Task: estimate the scalar-relativistic Hartree-Fock result for a pair of neutral S and Se atoms in vacuum (lowest-energy state found, with respect to the isolated atoms) (remark: not checked against measurements).
Answer: interatomic potential energy U(r) at r = 1.1 Å 65.32 eV, interatomic potential energy U(r) at r = 1.2 Å 41.69 eV, interatomic potential energy U(r) at r = 1.3 Å 25.53 eV, interatomic potential energy U(r) at r = 1.4 Å 14.75 eV, interatomic potential energy U(r) at r = 1.5 Å 7.752 eV and interatomic potential energy U(r) at r = 1.6 Å 3.338 eV

Q: What does RPBE//rev-vdW-DF2 give for the reaction 27 Mo(s) + MoH2(EtCp)2(g) → 14 Mo2C(s) + 10 H2(g) (remark: this method missed its lab check, putting depositions too far uphill)?
A: The ZPE-uncorrected reaction energy (electronic energies only) is -3.72 eV, the Gibbs reaction energy at 200 °C, all gases at 1 bar each is -11.09 eV, the Gibbs reaction energy at 300 °C, all gases at 1 bar each is -12.13 eV and the Gibbs reaction energy at 400 °C, all gases at 1 bar each is -13.21 eV.